DFT results

crystal & case & functional & remark & result \\
\hline
m-zirconium oxide & Au$_{\mathrm{Zr}}$ center, N↑ − N↓ equivalent to 1 μB at q = -2 and 0 μB at q = -3, higher-lying local minimum at q = -2 & DD-r2SCAN + one-dimensional multiphonon theory with HSE06 coupling & it has rearranged away from the named sites; one vibration describes it poorly; the host also self-traps holes; other routes probably dominate; depends on where the coupling is taken; such values missed their lab check badly, and real capture can be far faster & σ$_{p}$ (direct multiphonon, 300 K, q = -3) 1.9e-20 cm² \\
amorphous In-Ga-Zn oxide (In:Ga:Zn = 1:1:4) & O atom (of a hydroxyl; neighbours Zn at 1.97 Å (which has 5 O), Zn at 2.07 Å (5 O), Zn at 2.09 Å (5 O); H at 0.970 Å; 0.97 Å from the defect) at interstitial H (charge +1; as a hydroxyl; nearest metals Zn at 2.4 Å, Zn at 2.4 Å, Zn at 2.5 Å, Zn at 2.7 Å and In at 2.7 Å), 1 eV broadening, energy scale calibrated to ZnO's measured peak & r2SCAN with a full core hole & not checked against measurements; a learned potential made the glass & σ$_{peak}$ (O K-edge absorption, 1st of 2 peaks) 1.28 Mb; O K-edge absorption cross section at the 2nd of 2 peaks 0.71 Mb \\
H-covered AlN(0001) & neutral P atom on N's site, H on three of every four top atoms, 1.00 nm² cell & r2SCAN+rVV10 & its k-points omit Γ, so the gap may be too wide & highest occupied level of the slab (with P in the fourth atomic layer, relative to vacuum) -8.03 eV; lowest unoccupied level of the slab (with P in the fourth atomic layer, relative to vacuum) -4.34 eV \\
wurtzite gallium(III) nitride & Ge$_{\mathrm{Ga}}$–N$_{\mathrm{i}}$, charge +1, C1 but nearly Cs symmetry, local vibrational mode: the 2nd highest of 4, an asymmetric Ge-N-Ga stretch & PBEsol at r2SCAN's lattice & - & harmonic frequency ω 794 1/cm \\
perovskite BaTiO$_{3}$:Sr,Hf (4 Sr_Ba + 4 Hf_Ti per 8 f.u.) & a single unstressed quasi-random cell & HSE06 on r2SCAN+rVV10 geometries & not checked against measurements & formation energy relative to 0.5 perovskite BaTiO$_{3}$ + 0.5 perovskite SrHfO$_{3}$ 32.7 meV per formula unit \\
the aqueous cleavage of the Si-Ge bond of Si(GeH3)(OH)2-GeH3 (a cluster model of SiGe) by OH⁻ & 2 further explicit waters, etchant at 1 mol/L, associative path & ωB97M-V/C-PCM//B3LYP-D4 & this method missed its lab check & Gibbs free energy of association of the separated reactants into the reactant complex at 25 °C -35.4 kJ/mol; G(TS1) − G(separated reactants) for Si–O formation at 25 °C 14.8 kJ/mol; ΔG of the first intermediate (adduct) vs. separated reactants at 25 °C -27.0 kJ/mol; Gibbs energy of the 2nd intermediate with respect to the infinitely separated reactants at 25 °C (bond ruptured, new group attached to the centre) -69.6 kJ/mol; G$_{rel}$ of the 3rd TS (H transfer, T = 25 °C, zero at separated reactants) -57.9 kJ/mol; relative Gibbs energy of the post-reaction complex (25 °C, separated reactants as zero) -121.6 kJ/mol \\
amorphous indium gallium zinc oxide with an atomic ratio of In:Ga:Zn = 1:1:2 & In atom (bonded to 6 O; 3.64 Å from the defect) at an O vacancy with one H 4.3 Å away (charge -1; as H on metal; the missing O was bonded to 2 In and 2 Zn; the metals nearest to the vacant site are In at 1.7 Å, Zn at 1.9 Å, Zn at 2.0 Å, Zn at 2.6 Å and Zn at 3.3 Å) & r²SCAN & such values missed their lab check, which had only other elements; a learned potential made the glass; it may ionize in a larger cell; metals trap two of the electrons, and in HSE06 such forms are almost never as stable as charge +1; includes a lasting rearrangement of the glass & ¹¹⁵In nuclear quadrupole coupling constant (C_Q) 139 MHz; electric-field-gradient (EFG) asymmetry η 0.63 \\
anatase TiO$_{2}$(001) covered with terminal (on-top) OH at 4.7 per nm² & band of the bend of OH bonded to Ti (mixed with the torsion of OH bonded to Ti; the 3rd highest in wavenumber of 4 such; 2 modes per cell), supercell cross-section 1.3 nm² & GGA-PBEsol & not checked against measurements; the real surface's full reconstruction is left out & per-cell infrared absorption intensity for light polarized normal to the surface 9.6 km/mol \\